DFT results

β-Ga2O3, Sn–Zn complex (Sn_Ga–Zn_Ga), charge +1, spin 1/2, on the Ga site with 4 O at a mean 1.84 Å and the Ga site with 6 O at a mean 2.00 Å, about Cs symmetry, nucleus: Ga with 6 O at 1.88 to 2.10 Å, 4.36 Å from the atom with the most spin, mean of 2 alike; PBEsol on HSE06 geometries (remark: the isotropic part lacks core polarization); isotropic hf interaction constant a of ⁶⁹Ga -8.24 MHz; b(⁶⁹Ga) (axial hf term, A∥ = a + 2b) 0.75 MHz
hexagonal GaN, Ca–Ge complex (Ca_Ga–Ge_Ga), charge +1, spin 1/2, about C1 symmetry, nucleus: Ga with 4 N at 1.93 to 1.95 Å, 3.37 Å from the atom with the most spin; HSE06 (remark: the isotropic part lacks core polarization); isotropic hf interaction constant a of ⁶⁹Ga -11.1 MHz; b(⁶⁹Ga) (axial hf term, A∥ = a + 2b) 0.53 MHz